Crystal & Symmetry & Case & Functional & Result \\
\hline
Cu$_{6}$TaNbSe$_{8}$ & No. 216 & Cu$_{\mathrm{Ta}}$ defect & HSE06 & donor level (+1/0) above E$_{v}$ 0.02 eV; donor level (+1/0) below E$_{c}$ 2.28 eV; acceptor level (0/-1) above E$_{v}$ 0.75 eV; acceptor level (0/-1) below E$_{c}$ 1.55 eV; double acceptor level (-1/-2) above E$_{v}$ 1.89 eV; double acceptor level (-1/-2) below E$_{c}$ 0.41 eV \\
TiV15O24 & P1 & - & r²SCAN+U & ΔE$_{hull}$ 6 meV per atom; calculated density 4.88 g/cm³ \\
cobaltite (cobalt sulfarsenide) & - & (0 0 1) surface plane, outermost layer As, subsurface Co, from the bulk band edges & HSE06 & EA 4.62 eV \\
Hf$_{2}$ZrN & No. 65 & (1 0 0) surface plane, outermost layer Hf$_{2}$ZrN, subsurface Hf$_{2}$ZrN & r²SCAN & specific surface energy 1.89 J/m2 \\
baddeleyite-type hafnium oxide & - & Y$_{\mathrm{Hf}}$-Sc$_{\mathrm{Hf}}$ pair & HSE06 & binding energy of the complex for E$_{F}$ = E$_{v}$ + E$_{g}$/2 (positive = bound) -0.17 eV; binding energy of the complex for n-type limit, E$_{F}$ = E$_{c}$ (positive = bound) -0.17 eV; binding energy of the complex for neutral defects (positive = bound) 1.13 eV \\
Y5AlTe4 & I4/m & (110) surface, ending in Te over Y and Te & r²SCAN+rVV10 & direction-averaged surface stress (tensile positive) 0.7 N/m \\
AlVF6 & R-3 & - & r²SCAN+U & formation energy -3.53 eV/atom \\
α-tin monoxide & - & Li$_{\mathrm{i}}$ defect & HSE06 & donor level (+1/0) above E$_{v}$ 0.30 eV; donor level (+1/0) below E$_{c}$ 0.01 eV \\
cation-ordered orthorhombic zinc titanium nitride & - & (0 1 0) surface plane, outermost layer ZnTiN$_{2}$, subsurface ZnTiN$_{2}$, pattern: 1 of 2 that end so & r²SCAN & calculated band gap at the surface 2.30 eV \\
Y3Ag2Au & P4/mmm & (001) surface, ending in Y over Ag and, on the other side, ending in Ag over Y & r²SCAN & mean surface energy γ 1.31 J/m2; mean tensile surface stress averaged over in-plane directions 1.1 N/m \\
Ag$_{2}$In$_{2}$Te$_{3}$S & No. 5 & (1 1 0) surface plane, outermost layer Ag, subsurface Te, from the bulk band edges & HSE06 & ionization potential (IP) 5.58 eV \\
HgZnS2 & P-4m2 & (100) surface, ending in ZnS over HgS, from the bulk band edges & r²SCAN & EA 4.86 eV \\